Calculated properties

With r2SCAN+DMFT at 600 K with no U on the anions and a fixed double counting, we obtain for calcium copper nickel nitride (Ca₂CuNiN₂) [No. 136] (double counting: fixed, bands: r2scan, kelvin: 600) a minimum of the magnetic-ion character at the VBM and at the CBM (DMFT, 0 if gapless or if the gap is set by a wide band) of 0.00 %.

Calculations on palladium vanadium selenide (PdVSe₄) [No. 164] (double counting: fixed, bands: r2scan, kelvin: 600) with r2SCAN+DMFT at 600 K with a fixed double counting yield a minimum of the magnetic-ion character at the VBM and at the CBM (DMFT, 0 if gapless or if the gap is set by a wide band) of 0.00 %.